{"compound": "HInO2", "space_group": "No. 198", "system": "neutral point defect v_H, supercell of 64 atoms", "expt.": "undoped HInO2 (phase not stated): band gap = 3.7 eV", "method": "HSE06", "calculated largest energy gap near the Fermi level [eV]": 2.898, "calculated energy separation between the highest filled and lowest empty states [eV]": 2.898, "total magnetic moment per cell [μ_B]": 1, "highest spin magnetic moment among all atomic sites [μ_B]": 0.619}
{"compound": "CsAgTeS3", "space_group": "P21/c", "system": "Mg substituting for Ag, 1 in 4", "expt.": "undoped CsAgTeS3 (β-KAgTeS3 type): band gap = 2.4 eV", "method": "DD-RSH-CAM", "remark": "doubtful", "calculated largest energy gap near the Fermi level [eV]": 1.893, "total magnetic moment per cell [μ_B]": 1}